We ran DFT (PBEsol) on Mn6GaSn2Si3 (space group Cmmm) (at 8 GPa) and found that its longest distance from Mn to its first shell of neighbours is 2.782 Å and its change in volume is -5.953 %. When MoMnTa₈ (space group P1̄) (pressure: 5 GPa) is calculated with r2SCAN meta-GGA, the longest distance from Mn to its first shell of neighbours is 2.697 Å and the change in volume is -2.237 %. We ran r2SCAN meta-GGA on AlMn₂B₂ MAB phase and found that its longest distance from Mn to its first shell of neighbours is 2.159 Å. When MnCo (space group Pmma) (at 2 GPa) is calculated with r2SCAN meta-GGA, the longest distance from Mn to its first shell of neighbours is 2.457 Å and the change in volume is -0.639 %. When Mn2Fe3 (space group Fmmm) (at 3 GPa) is calculated with DFT (PBEsol), the longest distance from Mn to its first shell of neighbours is 2.414 Å and the change in volume is -1.219 %. When Pt₅Mn (space group Cmmm) (+1% (010) biaxial strain) is calculated with r2SCAN meta-GGA, the longest distance from Mn to its first shell of neighbours is 2.793 Å and the strain normal to the (010) plane is -1.237 %. We ran HSE06 hybrid DFT on MnBaSO (space group P2₁/m) (+1% (010) biaxial strain) and found that its longest distance from Mn to its first shell of neighbours is 1.987 Å and its strain normal to the (010) plane is -0.345 %. When MnO (space group Cmc2₁) (-1% (001) biaxial strain) is calculated with HSE06 hybrid DFT, the longest distance from Mn to its first shell of neighbours is 2.045 Å and the strain normal to the (001) plane is 1.085 %.